First-principles data

amorphous In-Ga-Zn oxide (In:Ga:Zn = 2:3:1), O atom (neighbours Ga at 1.96 Å (which has 5 O), In at 2.10 Å (6 O), In at 2.28 Å (6 O), In at 2.37 Å (6 O)), defect-free, quenched sample 3, 1 eV broadening, energy scale calibrated to ZnO's measured peak; LAK with a full core hole on r2SCAN geometries (remark: such values missed their lab check; a learned potential made the glass); O K-edge absorption onset at a cross section of 0.25 Mb: 531.81 eV; centroid energy of the O K-edge absorption spectrum between 528 and 548 eV: 538.39 eV; location of the 1st of 3 maxima in the O K-edge absorption cross-section: 533.4 eV; O K-edge photoabsorption peak location (no. 2 of 3): 536.2 eV; O K-edge photoabsorption peak location (no. 3 of 3): 538.5 eV
amorphous ternary oxide containing gallium and zinc in a mole ratio of 1 to 2, hydroxyl's O at interstitial H (charge +1); r2SCAN with half a core hole (remark: such values missed their lab check; a learned potential made the glass; most sites include a lasting rearrangement of the glass); site-averaged O K-edge XANES onset energy (27 sites, 0.25 Mb cross-section criterion, 1 eV broadening, energy scale aligned with the measured ZnO peak): 533.96 eV; min E_onset of the O K edge (27 sites, σ_abs = 0.25 Mb, broadening 1 eV, aligned to exp. ZnO peak): 533.39 eV; highest site-resolved O K-edge NEXAFS onset (27 sites, threshold of 0.25 Mb, spectra broadened by 1 eV and calibrated to the experimental peak of ZnO): 534.61 eV; site-to-site variation in the oxygen K-edge onset (1σ, 27 sites): 0.37 eV; mean E_onset at the O K edge (7 sites bonded to 1 Ga + 1 Zn, threshold 0.25 Mb, broadening 1 eV, calibrated to expt. ZnO peak): 533.89 eV; mean E_onset at the O K edge (6 sites bonded to 1 Ga + 2 Zn, threshold 0.25 Mb, broadening 1 eV, calibrated to expt. ZnO peak): 534.16 eV
amorphous ternary oxide containing indium and gallium in a mole ratio of 1 to 5, O atom (of a hydroxyl; neighbours Ga at 1.94 Å (which has 5 O), Ga at 2.02 Å (5 O); H at 0.974 Å; 0.97 Å from the defect) at interstitial H (charge +1; as a hydroxyl; nearest metals Ga at 2.4 Å, Ga at 2.5 Å, Ga at 2.9 Å, In at 3.0 Å and Ga at 3.1 Å), spectrum broadened by 1 eV, photon energies calibrated using the experimental ZnO peak; r2SCAN with a full core hole (remark: such values missed their lab check; a learned potential made the glass; includes a lasting rearrangement of the glass); O K-edge absorption onset at a cross section of 0.25 Mb: 533.90 eV; centroid energy of the O K-edge absorption spectrum between 528 and 548 eV: 539.59 eV; location of the 1st of 4 maxima in the O K-edge absorption cross-section: 535.9 eV; O K-edge photoabsorption peak location (no. 2 of 4): 538.9 eV; O K-edge photoabsorption peak location (no. 3 of 4): 543.3 eV; location of the 4th of 4 maxima in the O K-edge absorption cross-section: 546.9 eV
amorphous ternary oxide containing indium and gallium in a mole ratio of 2 to 1, O atom (neighbours In at 2.16 Å (which has 5 O), In at 2.21 Å (6 O), In at 2.22 Å (6 O), In at 2.31 Å (5 O)), undefected host, quenched structure no. 3, broadening width 1 eV, energies corrected to reproduce the experimental peak in ZnO; r2SCAN with half a core hole (remark: such values missed their lab check; a learned potential made the glass); O K-edge absorption onset at a cross section of 0.25 Mb: 531.49 eV; centroid energy of the O K-edge absorption spectrum between 528 and 548 eV: 538.14 eV; location of the 1st of 3 maxima in the O K-edge absorption cross-section: 533.2 eV; O K-edge photoabsorption peak location (no. 2 of 3): 538.4 eV; O K-edge photoabsorption peak location (no. 3 of 3): 546.2 eV
amorphous ternary oxide containing gallium and zinc in a mole ratio of 5 to 1, O atom (neighbours Ga at 1.89 Å (which has 4 O), Ga at 1.90 Å (4 O), Ga at 2.02 Å (5 O), Ga at 2.05 Å (5 O); 3.69 Å from the defect) at an O vacancy (charge +2; the missing O was bonded to 3 Ga; nearest metals Ga at 1.8 Å, Ga at 1.9 Å, Ga at 2.6 Å, Ga at 3.2 Å and Ga at 3.3 Å), spectrum broadened by 1 eV, photon energies calibrated using the experimental ZnO peak; r2SCAN with half a core hole (remark: such values missed their lab check; a learned potential made the glass; includes a lasting rearrangement of the glass); O K-edge absorption onset at a cross section of 0.25 Mb: 533.62 eV; centroid energy of the O K-edge absorption spectrum between 528 and 548 eV: 539.39 eV; position of the only O K-edge absorption peak: 536.4 eV
amorphous In-Ga-Zn-O (In:Ga:Zn = 1:3:6), O atom (neighbours Ga at 1.85 Å (which has 4 O), Zn at 2.01 Å (3 O), Zn at 2.07 Å (5 O), Ga at 2.13 Å (5 O); 2.76 Å from the defect) at an O vacancy (charge 0; the missing O was bonded to 1 Ga and 3 Zn; nearest metals Zn at 1.7 Å, Zn at 1.7 Å, Zn at 1.9 Å, Ga at 2.1 Å and Ga at 3.3 Å), spectrum broadened by 1 eV, photon energies calibrated using the experimental ZnO peak; LAK with a full core hole on r2SCAN geometries (remark: such values missed their lab check; a learned potential made the glass); O K-edge absorption onset at a cross section of 0.25 Mb: 531.92 eV; centroid energy of the O K-edge absorption spectrum between 528 and 548 eV: 538.60 eV; location of the 1st of 3 maxima in the O K-edge absorption cross-section: 534.1 eV; O K-edge photoabsorption peak location (no. 2 of 3): 539.9 eV; O K-edge photoabsorption peak location (no. 3 of 3): 546.3 eV
amorphous ternary oxide containing indium and zinc in a mole ratio of 1 to 5, O atom (neighbours Zn at 1.94 Å (which has 4 O), Zn at 2.02 Å (4 O), In at 2.11 Å (5 O), In at 2.31 Å (5 O); 2.4 Å from the defect) at an O vacancy (charge +2; the missing O was bonded to 2 In and 2 Zn; nearest metals Zn at 2.3 Å, Zn at 2.4 Å, In at 2.4 Å, In at 2.7 Å and Zn at 2.9 Å), spectrum broadened by 1 eV, photon energies calibrated using the experimental ZnO peak; r2SCAN with half a core hole (remark: such values missed their lab check; a learned potential made the glass); O K-edge absorption onset at a cross section of 0.25 Mb: 531.60 eV; centroid energy of the O K-edge absorption spectrum between 528 and 548 eV: 538.49 eV; location of the 1st of 4 maxima in the O K-edge absorption cross-section: 533.8 eV; O K-edge photoabsorption peak location (no. 2 of 4): 536.1 eV; O K-edge photoabsorption peak location (no. 3 of 4): 539.0 eV; location of the 4th of 4 maxima in the O K-edge absorption cross-section: 542.0 eV
a-InGaZnO₄ (cooling rate 270 K/ps), O atom (neighbours Zn at 1.99 Å (which has 4 O), In at 2.03 Å (4 O), In at 2.09 Å (6 O)), undefected host, quenched structure no. 7, broadening width 1 eV, energies corrected to reproduce the experimental peak in ZnO; LAK with a full core hole on r2SCAN geometries (remark: such values missed their lab check; a learned potential made the glass); O K-edge absorption onset at a cross section of 0.25 Mb: 531.03 eV; centroid energy of the O K-edge absorption spectrum between 528 and 548 eV: 537.96 eV; location of the 1st of 3 maxima in the O K-edge absorption cross-section: 533.0 eV; O K-edge photoabsorption peak location (no. 2 of 3): 535.5 eV; O K-edge photoabsorption peak location (no. 3 of 3): 538.1 eV
amorphous In-Ga-Zn-O (In:Ga:Zn = 2:1:3), O atom (of a hydroxyl; neighbours Zn at 1.99 Å (which has 4 O), Zn at 2.13 Å (4 O), Zn at 2.16 Å (5 O); H at 0.987 Å; 0.99 Å from the defect) at interstitial H (charge +1; as a hydroxyl; nearest metals Zn at 2.3 Å, Zn at 2.5 Å, Zn at 2.5 Å, Zn at 2.6 Å and Ga at 2.8 Å), spectrum broadened by 1 eV, photon energies calibrated using the experimental ZnO peak; r2SCAN with a full core hole (remark: such values missed their lab check; a learned potential made the glass); O K-edge absorption onset at a cross section of 0.25 Mb: 533.67 eV; centroid energy of the O K-edge absorption spectrum between 528 and 548 eV: 539.18 eV; location of the 1st of 2 maxima in the O K-edge absorption cross-section: 535.9 eV; O K-edge photoabsorption peak location (no. 2 of 2): 539.2 eV
amorphous In-Zn oxide (In:Zn = 1:1), O atom (of a hydroxyl; neighbours Zn at 2.03 Å (which has 5 O), In at 2.27 Å (6 O), In at 2.36 Å (5 O); H at 0.984 Å; 0.98 Å from the defect) at interstitial H (charge +1; as a hydroxyl; nearest metals Zn at 2.5 Å, Zn at 2.6 Å, Zn at 2.6 Å, In at 2.6 Å and In at 2.8 Å), 1 eV broadening, energy scale calibrated to ZnO's measured peak; r2SCAN with a full core hole (remark: such values missed their lab check; a learned potential made the glass); O K-edge absorption onset at a cross section of 0.25 Mb: 533.19 eV; centroid energy of the O K-edge absorption spectrum between 528 and 548 eV: 539.42 eV; location of the 1st of 3 maxima in the O K-edge absorption cross-section: 534.9 eV; O K-edge photoabsorption peak location (no. 2 of 3): 536.6 eV; O K-edge photoabsorption peak location (no. 3 of 3): 539.9 eV
amorphous ternary oxide containing indium and zinc in a mole ratio of 5 to 1, O atom (neighbours Zn at 2.07 Å (which has 4 O), In at 2.16 Å (5 O), In at 2.19 Å (6 O), In at 2.33 Å (6 O)), undefected host, quenched structure no. 3, broadening width 1 eV, energies corrected to reproduce the experimental peak in ZnO; r2SCAN with a full core hole (remark: such values missed their lab check; a learned potential made the glass); O K-edge absorption onset at a cross section of 0.25 Mb: 531.71 eV; centroid energy of the O K-edge absorption spectrum between 528 and 548 eV: 537.99 eV; location of the 1st of 3 maxima in the O K-edge absorption cross-section: 533.2 eV; O K-edge photoabsorption peak location (no. 2 of 3): 534.5 eV; O K-edge photoabsorption peak location (no. 3 of 3): 538.9 eV
amorphous ternary oxide containing indium and zinc in a mole ratio of 2 to 1, O atom (neighbours In at 2.12 Å (which has 5 O), In at 2.15 Å (6 O), In at 2.39 Å (6 O), In at 2.40 Å (6 O)), undefected host, quenched structure no. 2, broadening width 1 eV, energies corrected to reproduce the experimental peak in ZnO; LAK with a full core hole on r2SCAN geometries (remark: such values missed their lab check; a learned potential made the glass); O K-edge absorption onset at a cross section of 0.25 Mb: 531.32 eV; centroid energy of the O K-edge absorption spectrum between 528 and 548 eV: 537.71 eV; location of the 1st of 3 maxima in the O K-edge absorption cross-section: 533.1 eV; O K-edge photoabsorption peak location (no. 2 of 3): 537.2 eV; O K-edge photoabsorption peak location (no. 3 of 3): 539.5 eV
amorphous ternary oxide containing indium and gallium in a mole ratio of 1 to 2, O atom (of a hydroxyl; neighbours Ga at 1.90 Å (which has 4 O), Ga at 1.94 Å (4 O); H at 0.979 Å; 0.98 Å from the defect) at interstitial H (charge +1; as a hydroxyl; nearest metals Ga at 2.4 Å, Ga at 2.4 Å, Ga at 3.0 Å, Ga at 3.1 Å and In at 3.4 Å), spectrum broadened by 1 eV, photon energies calibrated using the experimental ZnO peak; r2SCAN with a full core hole (remark: such values missed their lab check; a learned potential made the glass); O K-edge absorption onset at a cross section of 0.25 Mb: 534.59 eV; centroid energy of the O K-edge absorption spectrum between 528 and 548 eV: 539.42 eV; location of the 1st of 2 maxima in the O K-edge absorption cross-section: 537.0 eV; O K-edge photoabsorption peak location (no. 2 of 2): 543.9 eV
amorphous ternary oxide containing gallium and zinc in a mole ratio of 1 to 5, O atom (neighbours Zn at 1.96 Å (which has 4 O), Zn at 1.97 Å (4 O), Zn at 2.02 Å (4 O), Zn at 2.07 Å (4 O)), undefected host, quenched structure no. 4, broadening width 1 eV, energies corrected to reproduce the experimental peak in ZnO; r2SCAN with a full core hole (remark: such values missed their lab check; a learned potential made the glass); O K-edge absorption onset at a cross section of 0.25 Mb: 532.28 eV; centroid energy of the O K-edge absorption spectrum between 528 and 548 eV: 538.35 eV; location of the 1st of 2 maxima in the O K-edge absorption cross-section: 534.9 eV; O K-edge photoabsorption peak location (no. 2 of 2): 542.4 eV
amorphous ternary oxide containing gallium and zinc in a mole ratio of 1 to 1, O atom (neighbours Ga at 1.87 Å (which has 5 O), Zn at 1.93 Å (4 O), Zn at 2.00 Å (3 O); 3.2 Å from the defect) at an O vacancy (charge 0; the missing O was bonded to 1 Ga and 3 Zn; nearest metals Zn at 1.6 Å, Zn at 1.6 Å, Zn at 1.9 Å, Ga at 2.2 Å and Ga at 3.2 Å), spectrum broadened by 1 eV, photon energies calibrated using the experimental ZnO peak; r2SCAN with half a core hole (remark: such values missed their lab check; a learned potential made the glass); O K-edge absorption onset at a cross section of 0.25 Mb: 531.70 eV; centroid energy of the O K-edge absorption spectrum between 528 and 548 eV: 538.80 eV; location of the 1st of 2 maxima in the O K-edge absorption cross-section: 535.5 eV; O K-edge photoabsorption peak location (no. 2 of 2): 546.7 eV
amorphous ternary oxide containing indium and gallium in a mole ratio of 1 to 1, O atom (neighbours Ga at 1.91 Å (which has 4 O), Ga at 1.97 Å (5 O), In at 2.11 Å (5 O)), undefected host, quenched structure no. 7, broadening width 1 eV, energies corrected to reproduce the experimental peak in ZnO; LAK with a full core hole on r2SCAN geometries (remark: such values missed their lab check; a learned potential made the glass); O K-edge absorption onset at a cross section of 0.25 Mb: 531.89 eV; centroid energy of the O K-edge absorption spectrum between 528 and 548 eV: 538.70 eV; location of the 1st of 4 maxima in the O K-edge absorption cross-section: 533.3 eV; O K-edge photoabsorption peak location (no. 2 of 4): 538.6 eV; O K-edge photoabsorption peak location (no. 3 of 4): 540.9 eV; location of the 4th of 4 maxima in the O K-edge absorption cross-section: 544.5 eV
amorphous In-Ga-Zn-O (In:Ga:Zn = 2:1:1), O atom (of a hydroxyl; neighbours In at 2.12 Å (which has 6 O), In at 2.12 Å (6 O); H at 0.966 Å; 0.97 Å from the defect) at interstitial H (charge +1; as a hydroxyl; nearest metals In at 2.5 Å, In at 2.5 Å, Ga at 2.5 Å, Ga at 2.5 Å and In at 2.9 Å), spectrum broadened by 1 eV, photon energies calibrated using the experimental ZnO peak; r2SCAN with a full core hole (remark: such values missed their lab check; a learned potential made the glass); O K-edge absorption onset at a cross section of 0.25 Mb: 533.70 eV; centroid energy of the O K-edge absorption spectrum between 528 and 548 eV: 539.30 eV; location of the 1st of 3 maxima in the O K-edge absorption cross-section: 535.6 eV; O K-edge photoabsorption peak location (no. 2 of 3): 539.6 eV; O K-edge photoabsorption peak location (no. 3 of 3): 541.1 eV